Simulation summary

At the r²SCAN level, VNbC2 (P-6m2) (at 5 GPa) shows a density of states within about 0.2 eV of the Fermi level of 0.515 states/eV per atom and a mean Fermi velocity of 3.752 10⁵ m/s.